Ge5Si8C in R3m was studied in DFT (r2SCAN), where its theoretical band gap equals 0.0 eV.
Within DFT (LDA), C16H4F6P2S2 in P-1 is found to have a theoretical band gap of 1.6 eV.
Within DFT (r2SCAN), Lu2AsBi in P4/nmm is found to have a theoretical band gap of 0.0 eV.
MnSn2TaO8 in Cmm2 was studied in DFT-PBEsol, where its theoretical band gap equals 0.0 eV.
Within hybrid DFT (HSE06), La4PdO7 in C2/m (-0.5% uniaxial strain parallel to [001]) is found to have a theoretical band gap of 2.2 eV.
Within evGW0@r2SCAN, LaInS2 in R-3m (under biaxial strain of +3% in the (0001) plane) is found to have a theoretical band gap of 2.4 eV.
Mn2Fe3Ni3 in R-3m was studied in DFT (r2SCAN), where its theoretical band gap equals 0.0 eV.
Within DFT (r2SCAN), CaLaPt2Ni6B2 in P6/mmm is found to have a theoretical band gap of 0.0 eV.
hexaiodobenzene (C6I6) (under biaxial strain of -2.25% in the (001) plane) was studied in r2SCAN+D3(BJ)-ATM, where its theoretical band gap equals 1.2 eV.
Within hybrid DFT (HSE06), Li4IrO4 in I4/m (remark: not the ground state) is found to have a theoretical band gap of 2.0 eV.
Within DFT (r2SCAN), MgYCu2 in Fm-3m is found to have a theoretical band gap of 0.0 eV.
Within hybrid DFT (HSE06), TeSe3O in P1 (+3% equibiaxial strain in (001), other strain components zero) is found to have a theoretical band gap of 1.8 eV.
V2FeNi3 in P4/mmm was studied in hybrid DFT (HSE06), where its theoretical band gap equals 0.0 eV.
C16H8F6O6S2 in P-1 was studied in RS-DDH, where its theoretical band gap equals 4.4 eV.
SnCd2S2Se in I4mm was studied in hybrid DFT (HSE06), where its theoretical band gap equals 0.0 eV.
Within hybrid DFT (HSE06), Ga2SiO5 in Cmcm is found to have a theoretical band gap of 5.1 eV.
Within DFT (LDA), In2S2Te in R3m is found to have a theoretical band gap of 0.0 eV.
Within hybrid DFT (HSE06), PbHg4Se5 in I-4m2 is found to have a theoretical band gap of 0.5 eV.
Within hybrid DFT (HSE06), Be2Zn5S4Se3 in R3m is found to have a theoretical band gap of 3.1 eV.
Within hybrid DFT (HSE06), TaSi3C4 in Amm2 (at 3 GPa) is found to have a theoretical band gap of 0.0 eV.
Within LDA+SOC, Bi2O2Te in I4/mmm is found to have a theoretical band gap of 0.0 eV.
Within hybrid DFT (HSE06), La3Cu2Sn4 in C2/m (under biaxial strain of -1% in the (100) plane) is found to have a theoretical band gap of 0.0 eV.
ScNbCoSi2 in C2/m was studied in DFT-PBEsol, where its theoretical band gap equals 0.0 eV.
Within hybrid DFT (HSE06), Hf2B3C in Imm2 (-3% uniaxial strain parallel to [010]) is found to have a theoretical band gap of 0.0 eV.
scheelite-type NaO4I (under biaxial strain of -0.5% in the (001) plane) was studied in DFT-PBEsol, where its theoretical band gap equals 1.8 eV.
Within QSGW, Rb2PdH6 in Fm-3m (under biaxial strain of +1% in the (001) plane) is found to have a theoretical band gap of 6.6 eV.
CB4Cl6O in R3m (at 1 GPa) was studied in B1WC, where its theoretical band gap equals 5.3 eV.
Within HISS+SOC, CsRbPdC2 in P3m1 is found to have a theoretical band gap of 2.9 eV.
Within HISS, C10H24N2NiO6 in C2 (at 4 GPa) is found to have a theoretical band gap of 6.5 eV.
Ge6Se5Te in C2/m (at 2 GPa) was studied in hybrid DFT (HSE06), where its theoretical band gap equals 0.2 eV.
InCrBF6 in P1 (parallel magnetic moments) was studied in DFT-PBEsol, where its theoretical band gap equals 1.2 eV.
Within DFT-PBEsol, TaCoAgAl in F-43m (with the lattice vectors of TaRuAgAl) is found to have a theoretical band gap of 0.0 eV.